Computed values

Calculations on CaY₂Cu (P4/mmm, no. 123) with DFT (PBEsol) yield an electron-phonon resistivity at 300 K of 83.0 μΩ·cm. Calculations on Ti3Ta3C4Si2 (P3m1) with DFT (PBEsol) yield an electron-phonon resistivity at 300 K of 26.9 μΩ·cm.